Computed values

When antiperovskite Y3InC is calculated with r2SCAN, the density ρ is 5.50 g/cm3, the formation energy ΔEcp relative to the most competing phases is -118 meV atom⁻¹ and the density of states at the Fermi level is 0.06 per eV per atom.
We ran r2SCAN+rVV10 on Sc2ReC2 (C2/m) and found that its density ρ is 7.21 g/cm3, its formation energy ΔEcp relative to the most competing phases is 61 meV atom⁻¹, its E_coh is 6.93 eV atom⁻¹ and its density of states at the Fermi level is 0.38 per eV per atom.
When TaNbSn (Pnma) is calculated with r2SCAN, the density ρ is 11.44 g/cm3 and the density of states at the Fermi level is 0.461 per eV per atom.
When CsPbClF2 (Amm2) is calculated with PBEsol, the density ρ is 5.23 g/cm3.
When Nb2Se (No. 129) is calculated with r2SCAN+rVV10, the density ρ is 7.71 g/cm3, the formation energy ΔEcp relative to the most competing phases is 7 meV atom⁻¹, the E_coh is 6.04 eV atom⁻¹ and the density of states at the Fermi level is 0.61 per eV per atom.
We ran r2SCAN on RhPd4InSe (No. 123) and found that its density ρ is 10.50 g/cm3, its E_coh is 4.17 eV atom⁻¹ and its density of states at the Fermi level is 0.285 per eV per atom.
We ran r2SCAN on PtCu (No. 194) and found that its density ρ is 15.74 g/cm3, its formation energy ΔEcp relative to the most competing phases is 12 meV atom⁻¹, its E_coh is 4.96 eV atom⁻¹ and its density of states at the Fermi level is 0.38 per eV per atom. When PtCu (rhombohedral mineral, R-3m) is measured, the density is 15.63 g/cm³ (calculated from X-ray cell).
When CsI2Br (Pnma) is calculated with r2SCAN+rVV10, the density ρ is 4.55 g/cm3, the formation energy ΔEcp relative to the most competing phases is -16 meV atom⁻¹ and the E_coh is 2.35 eV atom⁻¹.
We ran PBE on Ba4CdSi6 (No. 187) and found that its density ρ is 4.31 g/cm3, its formation energy ΔEcp relative to the most competing phases is 31 meV atom⁻¹, its E_coh is 3.61 eV atom⁻¹ and its density of states at the Fermi level is 0.38 per eV per atom.
When Li3Cu2P2 (No. 166) is calculated with PBEsol, the density ρ is 3.81 g/cm3 and the density of states at the Fermi level is 0.31 per eV per atom.
We ran r2SCAN on SrTa2S4 (No. 44) and found that its density ρ is 6.51 g/cm3.
We ran r2SCAN on inverse perovskite strontium lithium hydride (No. 221) and found that its density ρ is 2.96 g/cm3, its formation energy ΔEcp relative to the most competing phases is -23 meV atom⁻¹ and its E_coh is 2.68 eV atom⁻¹. In the lab, it shows a density of 2.877 g/cm³ (perovskite, X-ray powder diffraction).
We ran r2SCAN on Pb2Pt3O8 (No. 12) and found that its density ρ is 9.76 g/cm3 and its E_coh is 4.33 eV atom⁻¹.
When LiTiRuGe (No. 216) is calculated with PBEsol, the density ρ is 7.06 g/cm3 and the density of states at the Fermi level is 1.28 per eV per atom.
When HgIn2Ga (R-3m) is calculated with r2SCAN, the density ρ is 8.59 g/cm3, the E_coh is 1.99 eV atom⁻¹ and the density of states at the Fermi level is 0.385 per eV per atom.
We ran r2SCAN+rVV10 on LiSeH (No. 9) and found that its density ρ is 2.70 g/cm3, its formation energy ΔEcp relative to the most competing phases is -14 meV atom⁻¹ and its E_coh is 2.95 eV atom⁻¹.
When Tl2(IO3)I (No. 12) is calculated with r2SCAN+rVV10, the density ρ is 7.12 g/cm3, the formation energy ΔEcp relative to the most competing phases is 33 meV atom⁻¹ and the E_coh is 2.92 eV atom⁻¹.
When CaIn6Sn (No. 225) is calculated with r2SCAN, the density ρ is 6.66 g/cm3, the E_coh is 2.63 eV atom⁻¹ and the density of states at the Fermi level is 0.40 per eV per atom.
When clinosafflorite (cobalt diarsenide) is calculated with r2SCAN, the density ρ is 7.54 g/cm3, the formation energy ΔEcp relative to the most competing phases is -24 meV atom⁻¹ and the E_coh is 3.77 eV atom⁻¹. In experiments on CoAs2 (P21/c), the density is 7.479 g/cm³ (deformed marcasite, 299 K).
We ran r2SCAN on LaNiSnH2 (No. 194) and found that its density ρ is 7.14 g/cm3, its formation energy ΔEcp relative to the most competing phases is -25 meV atom⁻¹, its E_coh is 3.94 eV atom⁻¹ and its density of states at the Fermi level is 0.33 per eV per atom.
We ran r2SCAN on La4O4Se3 (Amm2) and found that its density ρ is 6.10 g/cm3, its formation energy ΔEcp relative to the most competing phases is -37 meV atom⁻¹ and its E_coh is 6.28 eV atom⁻¹. In experiments on La4O4Se3 (Amm2), the density is 6.19 g/cm³ (single crystal, directly measured density).
We ran r2SCAN on Lu2PdO4 (No. 64) and found that its density ρ is 9.83 g/cm3, its formation energy ΔEcp relative to the most competing phases is 35 meV atom⁻¹ and its E_coh is 6.34 eV atom⁻¹.
We ran r2SCAN on LaCd2SbO6 (No. 146) and found that its density ρ is 7.15 g/cm3, its formation energy ΔEcp relative to the most competing phases is 55 meV atom⁻¹ and its E_coh is 4.60 eV atom⁻¹.
When Ba2BiTaO6 (No. 148) is calculated with r2SCAN+rVV10, the density ρ is 8.09 g/cm3, the formation energy ΔEcp relative to the most competing phases is 6 meV atom⁻¹ and the E_coh is 6.08 eV atom⁻¹.